## ordered Zn0.5Cd0.5Se (Pmn21)
Stillinger-Weber (force field) results
alloy formation enthalpy from the P42/mnm parent compounds ZnSe and CdSe: 19.36 meV/atom

## ordered Zn0.25Cd0.75Se (Amm2)
vdW-DF-cx results
alloy formation enthalpy from the P42/mnm parent compounds ZnSe and CdSe: 8.376 meV/atom